Calculated properties

fcc Rh Σ5 (001) twist grain boundary containing Sn, most stable site, one solute atom per 0.72 nm² by r2SCAN meta-GGA -> minimum Sn-Rh distance from the solute 2.78 Å, net Bader charge of the Sn solute 0.83 e, atomic volume of the Sn solute (Voronoi) 16.0 Å3